| crystal | symmetry | method | remark | energy of mixing ΔE_mix (reference states: Ti3Co4Al5 and Nb3Co4Al5, both in space group Pm) [meV per atom] |
|---|---|---|---|---|
| TiNb2Co4Al5 | Pm | optB88-vdW | doubtful: it includes the strain energy of another functional's geometry | -6.792 |